Simulation summary

Compound & Space group & Functional & Mixing energy relative to SrPdSb and SrPdAs in the P63/mmc structure [meV/atom] \\
\hline
ordered SrPdSb0.25As0.75 & Imm2 & DFT-HSE06 & 5.994 \\